First-principles data

| crystal | symmetry | system | theory | remark | substitution energy E$_{sub}$ [eV] |
|---|---|---|---|---|---|
| K$_{2}$PbZrTe$_{4}$ | P2/m | Lu$_{\mathrm{Zr}}$, 1/4 substitution | DFT-PBEsol | doubtful | -0.7 |